First-principles data

hafnium titanium silicide (HfTiSi2) [P21/m, no. 11], (010)-oriented surface, 7.4 Å thin film by revPBE → electronic DOS in a window of about ±0.2 eV centered on the Fermi energy 0.582 states/eV per atom
(10-10) intermetallic NaLi6Sc surface [R-3m, no. 166], 7.2 Å thin film by RPBE → electronic DOS in a window of about ±0.2 eV centered on the Fermi energy 0.804 states/eV per atom
Fe3Ni2 [Immm], (001) surface, 13.1 Å film by GGA-PBEsol → electronic DOS in a window of about ±0.2 eV centered on the Fermi energy 0.927 states/eV per atom, spin polarisation in the vicinity of the Fermi level -54.04 %, maximum spin magnetic moment on a single atom 2.607 Bohr magnetons
intermetallic Cu2Al3 [P-3m1, no. 164] by r²SCAN → electronic DOS in a window of about ±0.2 eV centered on the Fermi energy 0.233 states/eV per atom
(001) intermetallic FeCoNi surface [P2/m, no. 10], 6.1 Å thin film by GGA-PBE → electronic DOS in a window of about ±0.2 eV centered on the Fermi energy 1.126 states/eV per atom, spin polarisation in the vicinity of the Fermi level -72.75 %, maximum spin magnetic moment on a single atom 2.848 Bohr magnetons
intermetallic MoIrCuAl6 [I4mm, no. 107] by r²SCAN → electronic DOS in a window of about ±0.2 eV centered on the Fermi energy 0.384 states/eV per atom
lead cadmium telluride (PbCdTe2) [R-3m, no. 166] by GGA-PBEsol → electronic DOS in a window of about ±0.2 eV centered on the Fermi energy 0.137 states/eV per atom
(110) intermetallic TiRuNiGa surface [P4mm, no. 99], 4.3 Å thin film by GGA-PBEsol → electronic DOS in a window of about ±0.2 eV centered on the Fermi energy 0.763 states/eV per atom
T′-La2CuO4 by GGA-PBEsol (remark: doubtful) → electronic DOS in a window of about ±0.2 eV centered on the Fermi energy 0.163 states/eV per atom
3R-NbS2, free-standing 2D crystal, 4-layer-thick film by rev-vdW-DF2 → electronic DOS in a window of about ±0.2 eV centered on the Fermi energy 0.926 states/eV per atom
(100) rutile IrO2 surface, 4.5 Å thin film by GGA-PBEsol → electronic DOS in a window of about ±0.2 eV centered on the Fermi energy 0.872 states/eV per atom
(111) Al surface, 14.0 Å thin film by WC → electronic DOS in a window of about ±0.2 eV centered on the Fermi energy 0.466 states/eV per atom
Pd2Cu3 [R-3m], (10-11) surface, 9.3 Å film by GGA-PBE → electronic DOS in a window of about ±0.2 eV centered on the Fermi energy 0.754 states/eV per atom
platinum nickel germanide (PtNiGe) [I-4m2, no. 119], (100)-oriented surface, 3.9 Å thin film by GGA-PBEsol → electronic DOS in a window of about ±0.2 eV centered on the Fermi energy 0.668 states/eV per atom
PtSeTe [P3m1], (11-20) surface, 9.8 Å film by GGA-PBE → electronic DOS in a window of about ±0.2 eV centered on the Fermi energy 0.398 states/eV per atom
(100) intermetallic Co2Al3 surface [C2/m, no. 12], 7.4 Å thin film by GGA-PBE (remark: doubtful: the cells may differ in a second way, such as a distortion that only some of them made, so their differences needn't come from the stated change) → electronic DOS in a window of about ±0.2 eV centered on the Fermi energy 0.586 states/eV per atom